Simulation summary

r²SCAN+rVV10 predicts that a free-standing (110) slab of monoclinic (P21/c) HfO₂ with 8 cation layers (clean film held at +1.5% biaxial lattice strain) (remark: not checked against measurements) has a tension-positive in-plane stress of the strain-matched bulk in the direction of the 5.33 Å cell edge of 4.22 GPa, an in-plane stress perpendicular to the 5.33 Å cell edge in the bulk crystal at the same strain (tensile positive) of 6.50 GPa, a magnitude of σxy in the identically strained bulk (x along the 5.33 Å cell edge, y in-plane) of 0.01 GPa, a σ_surf along the 5.33 Å cell vector (tension-positive convention) of -1.49 N/m, a tension-positive surface stress at right angles to the cell's 5.33 Å side of 1.56 N/m and an absolute in-plane shear surface stress parallel to the 5.33 Å cell edge of 0.15 N/m.